HSE06 predicts that Al2CO (aluminum monoxycarbide) (space group R-3m, rhombohedral) (+3% biaxial strain in the (11-20) plane) has a volume of 10.3 A^3/atom.

PBEsol predicts that SrPdSi3 (space group I4mm, tetragonal) has a bulk modulus B of 97 GPa.

r2SCAN gives ordered CuSn0.5Si0.5S2 (space group I-42m, tetragonal) a volume of 20.0 A^3/atom.

r2SCAN predicts that Sc2AlN3 (space group P-3m1) (+2.4% biaxial strain in the (0001) plane) has a volume of 10.8 A^3/atom.